Calculated properties

Si0.5Ge0.5(100)-(2×1), with one H on each dimer atom, then modified (H replaced by F: 1.6 per nm²), recoil ejection of SiF from the surface, entire SiF fragment knocked perpendicularly away from the surface, initially held by 3 Si–Ge bonds with its Si atom 1.53 Å lower than the highest atom, lateral cell area 1.22 nm², 0 K by r2SCAN => mean length of its Si-Ge bonds to the surface (before the kick) 2.41 Å, Si-F bond length within the group (before the kick) 1.62 Å, summed Bader atomic charges of the moiety before the momentum kick 0.24 e